r²SCAN predicts that a (0001)-oriented hexagonal W2N3 surface has a work function φ of 7.16 eV.

r²SCAN+rVV10 predicts that Zn2SnS4 (space group I-4) has a calculated bandgap of 1.93 eV.

r²SCAN+rVV10 gives Nb5 S2 Te2 (space group #12) a volume of 19.0 Å³ per atom.

r²SCAN gives B1 In4 Pt6 (space group #166) a theoretical density of 13.56 g/cm³, a decomposition energy (negative if stable) of 11 meV per atom, an E_coh of 5.06 eV/atom and a density of states at the Fermi level of 0.33 per eV per atom.

r²SCAN gives the (01-12) surface of LaLuO3 (space group R3c) an E_surf of 1.15 J m⁻².

r²SCAN+rVV10 predicts that F6 In1 Sc1 (space group #149) has a m_e* of 0.80 m0.

PET-MAD, on a structure that it relaxed and DFT didn't gives a (110)-oriented Bi1 Pa1 Pd2 surface (space group #225) a H adsorption energy from a machine-learned potential (structure relaxed with the same potential) of -0.40 eV.

r²SCAN+rVV10 predicts that Cu1 S4 Tl1 W1 (space group #82) has a formation enthalpy of -0.56 eV/atom.

HSE06 gives Lu1 Rb1 S2 (space group #166) a calculated direct band gap of 4.12 eV.

r²SCAN+rVV10 gives Au2 Ga1 O4 Sc1 (space group #10) a volume of 12.8 Å³ per atom.

r²SCAN hyperfine tensor gives diamond NV⁻ (cap Si, side Si, ε = (+2, −2, −1.5)%) a ¹³C dipolar hyperfine coupling b at C1 of 24.9 MHz.

r²SCAN gives scheelite-type KTcO4 (space group #88) a magnetic moment of 0.00 μ_B/atom.

PBE predicts that a (111)-oriented Co3 Cr1 surface (space group #221) (spin polarisation off) has a work function φ of 5.21 eV.

HSE06+D3 gives CsAs4O6F (space group P6/mmm) a magnetic moment of 0.00 μ_B/atom.

HSE06 gives Br2 Cd1 (space group #166) a calculated bandgap of 4.07 eV.

r²SCAN+rVV10 predicts that the (101) surface of LaCrSe3 (space group Pnma) (remark: may be polar) has an E_surf of 1.02 J m⁻².

r²SCAN predicts that Cs3 Li2 O10 Tl5 (space group #156) has a theoretical density of 8.17 g/cm³, a decomposition energy (negative if stable) of 53 meV per atom and an E_coh of 3.30 eV/atom.

PBE predicts that a (10-12)-oriented Ca1 Cu1 Sb1 surface (space group #194) has a work function φ of 3.51 eV.

HSE06 gives Ir2 S4 Zn1 (space group #227) a calculated direct band gap of 2.13 eV.

PBE-D4 predicts that Rh2(acetylenedicarboxylate)(acetylenedicarboxylate)(tetrazine) has a CF4 binding energy of 21.4 kJ/mol, a NF3 binding energy of 17.5 kJ/mol, a CHF3 binding energy of 33.4 kJ/mol and a PLD of 5.8 Å.

HSE06 defect energies in mass-action equilibrium gives sodium-doped Cu2O with a dopant concentration of 10^18.3 cm⁻³, annealed at 775 °C after growth at 1000 °C, an anion share of 1 and a hydrogen partial pressure of 10^−2 bar (remark: hydrogen from H2 or its compound with the anion, whichever gives it the lower chemical potential) a log10 of the compensating charge concentration in cm⁻³ of 14.98.

r²SCAN+rVV10 gives CsGaS2-mC16 a magnetic moment of 0.00 μ_B/atom.

r²SCAN predicts that Al5 B11 Be4 O28 (space group #1) has a formation enthalpy of -2.83 eV/atom.

r²SCAN predicts that Rb2NaNO4 (space group P21/m) has a magnetic moment of 0.00 μ_B/atom.